Formula; Space group; Case; Theory; Result
In₂AlN₃; Cmc2₁; Cuᵢ; r2SCAN meta-GGA; "V(host + one Cu atom) − V(host) 13.6 Å³; ΔM_tot of the cell on adding one Cu atom 0.00 μB"
NbVO₅; Pnma; Cuᵢ; r2SCAN meta-GGA; "V(host + one Cu atom) − V(host) 1.4 Å³; ΔM_tot of the cell on adding one Cu atom 0.00 μB"
ordered In₂Se₂.₅S₀.₅; Imma; Cuᵢ; r2SCAN+rVV10; "V(host + one Cu atom) − V(host) -5.9 Å³; ΔM_tot of the cell on adding one Cu atom 0.00 μB"
Mg₃In₂₈CrN₃₂; P3m1; Cuᵢ; r2SCAN meta-GGA; "V(host + one Cu atom) − V(host) 7.0 Å³; ΔM_tot of the cell on adding one Cu atom 0.89 μB"
CaTe2O7; P3121; interstitial Cu; r2SCAN meta-GGA; "V(host + one Cu atom) − V(host) 14.6 Å³; ΔM_tot of the cell on adding one Cu atom 0.51 μB"
rock-salt MgO; -; Cuᵢ; r2SCAN meta-GGA; "V(host + one Cu atom) − V(host) 28.9 Å³; ΔM_tot of the cell on adding one Cu atom 0.00 μB"
Li₃In₁₇N₁₈; Pm; Cuᵢ; r2SCAN meta-GGA; V(host + one Cu atom) − V(host) 14.1 Å³
Gd₂Cr₃O₁₂; Fddd; Cuᵢ; r2SCAN meta-GGA; "V(host + one Cu atom) − V(host) -0.7 Å³; ΔM_tot of the cell on adding one Cu atom 0.00 μB"
Na2ZnTiS4; I-4; interstitial Cu; r2SCAN meta-GGA; "V(host + one Cu atom) − V(host) -20.1 Å³; ΔM_tot of the cell on adding one Cu atom 1 μB"